Crystal; Case; Method; Remark; ΔE_seg (bulk Mo substitutional reference, negative = exothermic segregation) [eV]
As at the Σ9 (114)[1-10] symmetric tilt grain boundary in bcc Mo; substituting for Mo 1.3 Å from the boundary plane, one solute atom per 0.84 nm²; r2SCAN meta-GGA; this method missed its lab check; -1.02